Simulation summary

When Sn solute at the (11-23)[1-100] symmetrical tilt grain boundary in hcp Ru (Ru substitutional site, 1.2 Å off the boundary plane, 1 solute/0.83 nm²) is calculated with r²SCAN (remark: this method missed its lab check), the dopant or impurity segregation energy, bulk Ru substitutional site as zero (negative if trapped) is -0.79 eV.